Ti<sub>4</sub>NbN<sub>5</sub> (I4/mmm, No. 139) by r2SCAN meta-GGA => bulk elastic modulus 302 GPa
Tl<sub>2</sub>ThTe<sub>3</sub> (C2/m, No. 12) by r2SCAN meta-GGA => bulk elastic modulus 27 GPa
BaSrIrTaO<sub>6</sub> (F-43m, No. 216) by r2SCAN meta-GGA => bulk elastic modulus 193 GPa
NaBeN (Cmce, No. 64) by r2SCAN meta-GGA => bulk elastic modulus 81 GPa
BiAl(BO3)2 (C2) by r²SCAN+rVV10 => bulk elastic modulus 33 GPa
Ni<sub>4</sub>Ga<sub>3</sub>Ge<sub>4</sub> (R-3m, No. 166) by DFT-LDA => bulk elastic modulus 139 GPa
Hf<sub>2</sub>OsCd (P4/nmm, No. 129) by r2SCAN meta-GGA => bulk elastic modulus 126 GPa
NASICON-type NaMo<sub>2</sub>(PO<sub>4</sub>)<sub>3</sub> by r²SCAN+rVV10 => bulk elastic modulus 115 GPa
Nb<sub>20</sub>Co<sub>3</sub>Pt<sub>6</sub>Al (Pm, No. 6) by r2SCAN meta-GGA => bulk elastic modulus 209 GPa
Ga<sub>4</sub>BN<sub>5</sub> (P-4m2, No. 115) by r2SCAN meta-GGA => bulk elastic modulus 175 GPa
Ni<sub>4</sub>O<sub>3</sub> (Pm-3m, No. 221) by r2SCAN meta-GGA => bulk elastic modulus 189 GPa
Ga2AlN3 (I-4m2) by r²SCAN+rVV10 => bulk elastic modulus 204 GPa
Sc<sub>8</sub>Zr<sub>4</sub>Co<sub>2</sub>Ru<sub>3</sub>Al (Immm, No. 71) by r2SCAN meta-GGA => bulk elastic modulus 96 GPa
Fe2CrV3O12 (P-1) by r²SCAN+U => bulk elastic modulus 103 GPa
ordered Ta<sub>0.75</sub>Nb<sub>0.25</sub>Ni<sub>3</sub> (P4/mmm, No. 123) by r2SCAN meta-GGA => bulk elastic modulus 241 GPa
ThRu<sub>2</sub>Ge<sub>2</sub> (I4/mmm, No. 139) by r2SCAN meta-GGA => bulk elastic modulus 164 GPa
Ba2RhPd (Pmma) by r2SCAN meta-GGA => bulk elastic modulus 34 GPa
Sc<sub>2</sub>Te (Pnma, No. 62) by r2SCAN meta-GGA => bulk elastic modulus 73 GPa
Be<sub>2</sub>ZnP<sub>6</sub> (P-1, No. 2) by r2SCAN meta-GGA => bulk elastic modulus 86 GPa
Rb<sub>2</sub>FeSi<sub>3</sub>O<sub>9</sub> (P-1, No. 2) by r²SCAN+U => bulk elastic modulus 73 GPa
NaLiAc<sub>2</sub>O<sub>2</sub>Te<sub>2</sub> (P4/nmm, No. 129) by r²SCAN+rVV10 => bulk elastic modulus 52 GPa
Sr<sub>23</sub>O<sub>22</sub>(O<sub>2</sub>)<sub>2</sub> (Pmmm, No. 47) by r2SCAN meta-GGA => bulk elastic modulus 81 GPa
TiPt7 (I4/mmm) by r2SCAN meta-GGA => bulk elastic modulus 260 GPa
NiAs-type CoSb by r2SCAN meta-GGA => bulk elastic modulus 112 GPa